First-principles data

ordered BaMo0.5W0.5O4 (No. 13), superlattice period 2 + 2
functional: r²SCAN
energy of formation: -2.84 eV/atom

RbScSe2 (No. 160)
functional: GGA-PBEsol
volume: 26.7 Å³/atom

AuCu2S2 (No. 139)
functional: PBEsol+SOC
density of states within about 0.4 eV of the Fermi level: 0.203 states/eV per atom

RbCuC2 (No. 123)
functional: N12-SX
median energy of the optical transitions: 5.801 eV